Computed values

With r²SCAN, we obtain for Sr3SiO5 (No. 140) a maximum zone-centre vibrational frequency of the computational cell of 943.4 1/cm.
With r²SCAN, we obtain for NbAlO4 (No. 13) a maximum zone-centre vibrational frequency of the computational cell of 847.5 1/cm.
Calculations on CoCu3 (No. 221) with PET-OMat-S (machine-learned potential) yield a maximum zone-centre vibrational frequency of the computational cell of 264.2 1/cm.
With PET-OMat-S (machine-learned potential), we obtain for IrRuMoSi3 (No. 25) a maximum zone-centre vibrational frequency of the computational cell of 351.2 1/cm.